Computed values

Calculations on MnLaSiN (space group P4/nmm) (uniaxial [001] strain of -2.4%) with LDA yield a strain-induced change in total energy of 6.871 meV per atom and a uniaxial normal stress (compression negative) of -6.167 GPa.
With r2SCAN, we obtain for Sn2Zn3Se5 (space group I4/mmm) a ΔH_f of -0.4 eV atom⁻¹.
With r²SCAN+rVV10, we obtain for Zr4N3O (space group Cmmm) an electronic DOS in a window of about ±0.2 eV centered on the Fermi energy of 0.347 states/eV per atom.
With rev-vdW-DF2, we obtain for HfTeSe4 (space group C2/m) a calculated E_g of 0.6 eV.